Computed values

formula, space group, system, theory, remark, result, experiment
Cu₂CdVS₂Se₂, Fmm2, -, r²SCAN, -, magnetization M 0.12 μ_B/atom, -
Sn₂Si₃C₄Ge, P3m1, uniaxially strained by -0.5% along [112̄0], PBEsol, -, electronic density of states near the Fermi level (within about 0.2 eV) 0.112 states/eV per atom; strain energy 0.252 meV atom⁻¹; σ_uniaxial (tensile > 0) -1.016 GPa, -
Ti₂CO, P4/mmm, -, MACE-MPA-0 (machine-learned potential), -, lowest zone-center optical phonon frequency (negative if imaginary) 205.7 cm-1, -
MgMoN2, P63/mmc, +3% biaxial strain in the (0001) plane, r²SCAN, -, "strain energy 35.91 meV atom⁻¹; average in-plane normal stress (+ tensile, − compressive) 19.02 GPa", -
B₂PAs, P4̄m2, under 4 GPa pressure, PBEsol, without LO-TO splitting, ω_max(Γ) 776 cm-1, -
SiH₄, I4̄3m, -, rev-vdW-DF2, doubtful: two programs disagree under rev-vdW-DF2, volume 13.7 Å³ per atom, -
AlSiP, P3m1, uniaxially strained by -4.5% along [0001], r²SCAN, -, mean transverse normal strain 0.927 %, -
Ca₂HFCl₂, P4̄m2, -, HSE06, -, computed E_g^dir 5.753 eV; direction-averaged hole mass m_h (harmonic mean) 1.345 m_0, -
AlB₄N₄P, R3m, +1.2% [112̄0]/[11̄00] shear strain, r²SCAN, -, electronic density of states near the Fermi level (within about 0.2 eV) 0.017 states/eV per atom; strain energy 0.591 meV atom⁻¹; shearing stress (τ) 2.040 GPa, -
ScSeF, P63/mmc, -, DD-r2SCANH, -, computed E_g^dir 2.008 eV, -
Ga₂S₂Te, I4₁md, -, r²SCAN, -, lattice parameter along the a axis 7.139 angstrom; lattice parameter c 10.23 angstrom; mass density 4.220 g/cc; avg. NN distance r_NN 2.350 angstrom; mean bond length at the Ga site for 4-fold coordination 2.389 angstrom, -
RuMo₅Al₂, P4̄m2, -, rev-vdW-DF2, -, electronic density of states near the Fermi level (within about 0.2 eV) 0.586 states/eV per atom, -
TaWNb₂P₄, Fmm2, -, r2SCAN+SOC, -, computed band gap 0.00 eV, -
CuAu3I4, P-43m, -, PET-OMAD-S+D3(BJ) (machine-learned potential), -, isotropic aggregate V_S 1.064 km/s; elastic-constant Debye temperature T_D 116.1 K, -
HfMoSi2C4, P3m1, -, HSE06, -, E_f 0.11 eV/atom, -
Mg₂La₂CuAgP₄, Cm, -, PBEsol, doubtful, average electron effective mass 0.46 m_0, -
TaNb₃C₂P₂, P3m1, -, HSE12+SOC, -, computed band gap 0.00 eV, -
Pb₂ZnSnTe₄, R3m, -, HSE06, doubtful: it includes the strain energy of another functional's geometry, E_f -0.34 eV/atom, -
HfMnPt₂, I4/mmm, -, HSE06, -, computed band gap 0.00 eV, -
Ag₂GeS₂Te, Cmc2₁, -, GW (G0W0@HSE06), -, computed band gap 1.64 eV, -
MnNi₅, Cmmm, +1.12% [100]/[010] shear strain, PBEsol, -, lowest zone-center optical phonon frequency (negative if imaginary) 192.3 cm-1, -
LaAlSe₂, Pmn2₁, -, r²SCAN, -, volume 24.5 Å³ per atom, -
MoCu3Al2, P4/mmm, -, PBEsol, -, stiffness matrix element C33 187.1 GPa; stiffness matrix element C44 136.8 GPa; ν_H 0.295; longitudinal sound velocity v_l (polycrystalline) 6.071 km/s; isotropic aggregate V_S 3.274 km/s; elastic-constant Debye temperature T_D 464.0 K, -
Sn₂AsS, R3̄m, uniaxially strained by -1.2% along [112̄0], HISS, -, volume 23.5 Å³ per atom, -
ilmenite CdSnO3, R-3, -, r2SCAN0, -, computed E_g^dir 3.941 eV, band gap = 3.07 eV (ilmenite)
Cu₂PbGeCl₆, R3̄, -, r2SCAN+rVV10, -, computed band gap 2.20 eV, -
PdAg₇, Fm3̄m, -, PBEsol, -, electronic density of states near the Fermi level (within about 0.2 eV) 0.244 states/eV per atom; VRH shear modulus G 41.76 GPa; VRH-averaged elastic modulus E 113.1 GPa; stiffness matrix element C11 159.6 GPa; stiffness matrix element C12 114.0 GPa; stiffness matrix element C44 62.51 GPa, -
Zr₃SeS₅, R3, +0.5% isotropic strain within the (0001) plane, HSE06+D3, -, volume 23.9 Å³ per atom, -
YRuSi, P4/nmm, -, LDA, -, volume 18.3 Å³ per atom, -
MoNi₂P₂, P3̄m1, -, MACE-MPA-0 (machine-learned potential), -, volume 13.0 Å³ per atom, -
BiSbSTe₂, Cm, uniaxially strained by -1% along [010], rVV10, without LO-TO splitting, ω_max(Γ) 203 cm-1, -
TiPtHg, P4/nmm, -, MACE-MPA-0 (machine-learned potential), without LO-TO splitting, ω_max(Γ) 184 cm-1, -